| Crystal | System | Theory | Remark | ΔE_onset (O K-edge XAS, relative to the same atom without the defect) [eV] | O K-edge NEXAFS centroid shift referenced to the same atom without the defect [eV] |
|---|---|---|---|---|---|
| am-InGaZnO4 | O atom (neighbours Ga at 1.89 Å (which has 4 O), Ga at 1.91 Å (4 O), Zn at 2.08 Å (4 O), Zn at 2.14 Å (4 O); 2.8 Å from the defect) at an O vacancy (charge 0; the missing O was bonded to 2 Ga and 1 Zn; nearest metals Ga at 1.3 Å, Zn at 1.9 Å, Ga at 2.5 Å, Ga at 3.1 Å and Zn at 3.4 Å) | LAK with a full core hole on r2SCAN geometries | such values missed their lab check; a learned potential made the glass | 0.03 | -0.19 |